CrSi2N4 in Fd-3m
functional: DFT-r2SCAN
volume per atom: 9 Å³ per atom

AgAsO6Te in #163
functional: DFT-r2SCAN
magnetization M: 0.0 μ_B/atom

CrO6OsSr2 in #164
functional: r2SCAN+U
calculated band gap Eg: 1.0 eV

silver orthovanadate in #160
functional: DFT-r2SCAN
ion-clamped dielectric constant (r²SCAN): 5.45

Ba2ClMnO7Si2 in #100
functional: DFT-HSE06
formation energy: -2.8 eV/atom

LiInSnP2S in Pca21
functional: DFT-r2SCAN
modulus of rigidity (G): 24 GPa
modulus of elasticity: 60 GPa

Au2O3Zn2 in #166
functional: DFT-r2SCAN
formation energy: -0.7 eV/atom

AgIr2O6Sc in #2
functional: DFT-r2SCAN
calculated density: 9.18 g cm⁻³
signed distance to the hull of all other phases (positive above): 81 meV/atom
cohesive energy per atom: 5.31 eV/atom
N(EF): 0.36 per eV per atom

O2SnV in #14
functional: r2SCAN+U+rVV10
remark: the magnetic order is undecided
magnetization M: 0.0 μ_B/atom

In2Rh3Y in #164
functional: DFT-r2SCAN
modulus of rigidity (G): 62 GPa
modulus of elasticity: 164 GPa

Al3Mg2Mn in #63
functional: DFT-r2SCAN
magnetization M: 0.0 μ_B/atom

Lu2SnO4 in P-1
functional: r2SCAN+rVV10
formation energy: -3.1 eV/atom

TiV in #221
functional: DFT-r2SCAN
formation energy: -0.1 eV/atom

MgSnTe4Tl2 in #121
functional: r2SCAN+rVV10
formation energy: -0.5 eV/atom

YO in Fm-3m
functional: DFT-r2SCAN
volume per atom: 14 Å³ per atom

AlGaMnTe4 in #31
functional: r2SCAN+rVV10
calculated density: 4.99 g cm⁻³
signed distance to the hull of all other phases (positive above): 37 meV/atom
cohesive energy per atom: 3.35 eV/atom

YbScAlSi2 in P42/mnm
functional: DFT-r2SCAN
magnetization M: 0.0 μ_B/atom

GeMn2O6W in #14
functional: DFT-HSE06
largest local moment: 4.16 Bohr magnetons
saturation magnetisation μ_0M_s: 0.90 T
energy of the lowest non-ferromagnetic order relative to the ferromagnetic state: 8 meV per magnetic atom

FeMo3 in #223
functional: DFT-r2SCAN
bulk elastic modulus: 242 GPa

(631) Fe8Mn surface in #139
functional: DFT-r2SCAN
surface energy: 2.5 J m-2

Lu2NiIn2Sn4 in Cmmm
functional: DFT-r2SCAN
formation energy: -0.4 eV/atom

Al3Co2Mn2 in #139
functional: DFT-r2SCAN
spin-spiral stabilization energy relative to the most stable collinear configuration: 0.0 meV per magnetic atom
spin-spiral rotation angle per unit length: 0 ° per nm
angle away from parallel or antiparallel alignment for the spiral's nearest rotating spins: 0.00 degrees

Sr2HfZn in P4/mmm
functional: DFT-r2SCAN
largest local moment: 0.02 Bohr magnetons
saturation magnetisation μ_0M_s: 0.01 T
magnitude of the spin polarisation P at the Fermi energy: 13 %

Li3Mn4CuP4 in P-42m
functional: DFT-r2SCAN
volume per atom: 16 Å³ per atom

CGe2V2Y2 in #139
functional: DFT-PBEsol
largest local moment: 0.30 Bohr magnetons
saturation magnetisation μ_0M_s: 0.00 T
magnitude of the spin polarisation P at the Fermi energy: 0.00 %
energy of the lowest non-ferromagnetic order relative to the ferromagnetic state: -5 meV per magnetic atom

AlFeO3 in #161
functional: DFT-r2SCAN
calculated density: 4.71 g cm⁻³
signed distance to the hull of all other phases (positive above): 39 meV/atom
cohesive energy per atom: 5.81 eV/atom

Fe3Se5Ta in #2
functional: r2SCAN+rVV10
remark: the magnetic order is undecided
largest local moment: 3.04 Bohr magnetons
saturation magnetisation μ_0M_s: 0.15 T
energy of the lowest non-ferromagnetic order relative to the ferromagnetic state: -180 meV per magnetic atom

MgMn2Pd3 in Cmme
functional: DFT-r2SCAN
largest local moment: 4.17 Bohr magnetons
saturation magnetisation μ_0M_s: 0.00 T
magnitude of the spin polarisation P at the Fermi energy: 0.00 %
energy of the lowest non-ferromagnetic order relative to the ferromagnetic state: -79 meV per magnetic atom

Ca2RuTcO6 in P21/c
functional: DFT-HSE06
calculated band gap Eg: 1.1 eV

Ca2PY in #129
functional: DFT-r2SCAN
calculated density: 2.50 g cm⁻³
signed distance to the hull of all other phases (positive above): 3 meV/atom
cohesive energy per atom: 3.85 eV/atom
N(EF): 0.64 per eV per atom

Ca5GeP2 in P63/mmc
functional: DFT-r2SCAN
volume per atom: 28 Å³ per atom

AlCo3FeGaScTi in #160
functional: DFT-r2SCAN
bulk elastic modulus: 136 GPa